Calculated properties

According to HSE06 hybrid DFT, B on S's site in Zn4SeS3 (P-43m) (an ordered alloy) (remark: this charge state isn't settled) has a shortest B–Zn bond length, q = -1 of 2.11 Å, an off-center displacement of B (charge state -1) of 0.00 Å, a shortest B–Zn bond length, q = -2 of 2.03 Å and an off-center displacement of B (charge state -2) of 0.00 Å.